At the DFT (r2SCAN) level, Li2AlNbO4 (P63/mmc) shows a density ρ of 4.67 g/cm3, a decomposition energy ΔE_d (compound minus competing phases) of 10 meV atom⁻¹ and a cohesion energy of 5.85 eV per atom.
At the r2SCAN+U level, Mn2 Ni1 O6 Ti1 (R-3) shows a max. atomic moment of 4.06 μ_B, a μ_0M_s of 0.68 T and an energetic preference for ferromagnetism over the lowest-lying alternative ordering of -25 meV per magnetic atom.